DFT results

| Formula | Space group | System | Theory | Remark | Result |
|---|---|---|---|---|---|
| orthorhombic VGeO<sub>4</sub> | Cmmm, No. 65 | 1/1 superlattice | r2SCAN | doubtful: it includes the strain energy of another functional's geometry | formation energy -2.22 eV atom⁻¹ |
| rhombohedral ordered Na<sub>0.5</sub>Li<sub>0.5</sub>Ta<sub>0.5</sub>Nb<sub>0.5</sub>O<sub>3</sub> | R3, No. 146 | 1/1 superlattice | MACE-MPA-0+D3(BJ) (machine-learned potential) | - | compression modulus 116 GPa |
| tetragonal Cu<sub>6</sub>PdRhN<sub>2</sub> | P4/mmm, No. 123 | 1/1 superlattice | LDA | doubtful: it includes the strain energy of another functional's geometry | formation energy 0.14 eV atom⁻¹ |
| full-Heusler Co<sub>2</sub>MnSb | - | - | RPBE | - | DOS within ~0.4 eV of E<sub>F</sub> 0.423 states/eV per atom; spin polarization near E<sub>F</sub> 14.73 %; maximum local spin moment 3.403 μ_B |
| orthorhombic ordered Y<sub>2</sub>Al<sub>0.5</sub>In<sub>0.5</sub>N<sub>3</sub> | Pmmn, No. 59 | 2/2 superlattice | LDA | - | CBM effective mass 0.31 m_0 |
| orthorhombic Li<sub>2</sub>HfTa | Pmm2, No. 25 | - | PET-OMAD-S (machine-learned potential) | - | average volume per atom 18.5 Å³ per atom |
| monoclinic ordered Sn<sub>0.5</sub>Ge<sub>0.5</sub>Se<sub>0.25</sub>S<sub>0.25</sub>Te<sub>0.5</sub> | Pm, No. 6 | 2/2 superlattice | LDA | doubtful: it includes the strain energy of another functional's geometry | formation energy -0.19 eV atom⁻¹ |
| molybdenum(IV) telluride | - | two-dimensional crystal, bilayer, 0° twist, Te at the hollow site | rev-vdW-DF2 | doubtful | VBM depth below vacuum 5.00 eV |
| tetragonal In<sub>2</sub>GaAs<sub>3</sub> | I-4m2, No. 119 | - | SCAN | - | computed energy gap 0.00 eV |
| monoclinic ZrSeTe | C2/m, No. 12 | - | PBE+D3(BJ) | - | formation energy -1.11 eV atom⁻¹ |
| tetragonal TiGaAl<sub>2</sub>Sb<sub>2</sub>As<sub>2</sub> | P-4m2, No. 115 | 2/2 superlattice | rVV10 | - | magnetic moment per atom 0.12 μ_B/atom |
| trigonal ScInO<sub>3</sub> | P3m1, No. 156 | 1/1 superlattice | MACE-MPA-0 (machine-learned potential) | - | formation energy -2.59 eV atom⁻¹ |